Computed values

r2SCAN gives yttrium metaborate (YB₃O₆) [Ibam, #72] an elastic constant (C44) of 115 GPa, an elastic constant (C55) of 29.3 GPa and an elastic constant (C66) of 32.7 GPa.